Calculated properties

| Compound | System | Functional | Remark | Adsorption energy before reaction (negative if bound) [eV] | E(product) − E(separated reactants) [eV] |
|---|---|---|---|---|---|
| Si(100)-(2×1) surface with every surface dimer terminated by one Cl per atom | etch step (*Si)2(*SiCl)GeCl + HCl(g) → (*Si)(*SiCl)GeCl2 + *SiH (HCl breaking the Ge-Si back bond; Ge in place of the reacting Si atom), 1.18 nm² cell | HSE06-D3(BJ)//r2SCAN+rVV10 | not checked against measurements | -0.18 | 0.51 |